Simulation summary

An electron trapped by its own lattice distortion in C4H6N8S2 (space group #14) was studied in r2SCAN+rVV10, where its energy gain upon self-trapping equals 1.28 eV, its level depth from the CBM (E_CBM − E) equals 2.53 eV, its energy cost of the lattice distortion equals 1.25 eV and its hopping activation energy Ea equals 0.60 eV.
Within r2SCAN, the (10-10) surface plane of GaNd3NiS7 (space group #173) (outermost layer half a layer of Ni, subsurface 2 S) (remark: 4f moments left out) is found to have a Ni magnetic moment (topmost sites, within atomic spheres) of 1.26 μB.
The (0 0 1) surface plane of CN6Si4Y2 (space group #14) (outermost layer half a layer of N, subsurface N) was studied in r2SCAN, where its surface formation energy equals 2.3 J/m2.
Within RPA+ on HSE06's orbitals, diffusion of the F(O)-V(O) complex in β-gallium oxide (1+ charge state) (remark: this method missed its lab check) is found to have a [0 1 0] migration barrier of 3.58 eV.
Within r2SCAN, the O–Ti complex (O(i)–Ti(Si)) in 4H-silicon carbide is found to have a metastable (−/0) level relative to the valence band maximum of 2.70 eV and a metastable (2−/−) level relative to the valence band maximum of 1.46 eV.
Within HSE06, Pt on Si's site next to Se on Si's site in diamond cubic Si (space group Fd-3m) is found to have a complex binding energy for EF at the VBM (energy released on pairing) of 0.64 eV, a complex binding energy for EF at midgap (energy released on pairing) of 1.31 eV, a complex binding energy for EF at the CBM (energy released on pairing) of 1.21 eV and a complex binding energy for neutral pair from neutral constituents (energy released on pairing) of 1.51 eV.
Within r2SCAN, the (0 0 1) surface plane of vanadium dioxide(M1) (outermost layer 2 O, subsurface V) is found to have a shift of the outer O atoms toward the vacuum, relative to the slab midplane of 0.03 angstrom.
The (0 0 1) surface plane of cobalt dioxide (space group #12) (outermost layer O, subsurface Co, from the bulk band edges) was studied in HSE06, where its ionization potential equals 9.2 eV.